GdInAl3 (space group I4mm) / SevenNet-l3i5 (machine-learned potential) (remark: not the ground state) / formation energy from the elements: -0.26 eV atom⁻¹
ordered Na0.5Li0.5NiO2 (space group P-1) / DFT (PBEsol) / bulk modulus: 124 GPa
In3SbSeS (space group Cmcm) / DFT (r2SCAN) / average DOS within approximately ±0.4 eV of the Fermi level: 0.297 states/eV per atom / highest Γ-point phonon frequency of the simulation cell: 223.8 cm^-1
BeSe (space group P4/nmm), +0.5% uniaxial strain along [100] / GFN1-xTB (tight binding) / lowest optical-branch frequency at the BZ center (negative for an imaginary mode): 103.1 cm^-1
HfNBr (space group Pmmn) / optB88-vdW / theoretical energy band gap: 2.30 eV
ordered ZnSn0.5Si0.5As2 (space group I-42m), at 1 GPa / DFT (r2SCAN) (remark: without LO-TO splitting) / top zone-centre optical mode: 415 cm^-1
Sr3V2O8 (space group R-3m) / HSE06+BSE / E_B of the lowest-lying direct exciton: 1.926 eV / energy of the lowest optically active exciton: 3.612 eV / 589 nm refractive index with excitonic contributions included: 2.022
ordered PbZn2S2.5Se0.5 (space group R3m), on the lattice of Hg2Zn4S5Se / SCAN0 / theoretical smallest direct gap: 2.318 eV
WMoIrPt (space group Pmmm) / DFT (PBEsol) / polycrystalline shear wave velocity: 3.216 km s⁻¹ / Debye temperature Θ_D from the average sound velocity: 433.5 K
In2Se5 (space group I4/m) / HLE16 / ε_∞ (isotropic average): 7.842 / long-wavelength refractive index n_∞ averaged over polarisation directions: 2.800
half-Heusler MgAgSb / WC / average DOS within approximately ±0.4 eV of the Fermi level: 0.160 states/eV per atom
Ca2ThS4 (space group Cmmm) / PBE0+SOC / theoretical energy band gap: 4.00 eV
AlW4 (space group I4/m) / PET-MAD-S 1.6 (machine-learned potential) / V/N: 15.7 Å^3/atom
In4As3Bi (space group P-43m) / revPBE0 / theoretical energy band gap: 0.45 eV
ordered Ge0.25Si0.75 (space group P3m1) / DFT (r2SCAN) / lattice constant a: 3.866 angstrom / c-axis lattice parameter: 6.392 angstrom / theoretical density: 3.149 g cm⁻³ / nearest-neighbor distance averaged over all atoms: 2.369 angstrom / shortest bond length from Ge to its first coordination sphere: 2.382 angstrom / maximum first-shell bond length around germanium: 2.414 angstrom
SnGe3RuP4 (space group P1) / hybrid DFT (HSE06) / V/N: 18.9 Å^3/atom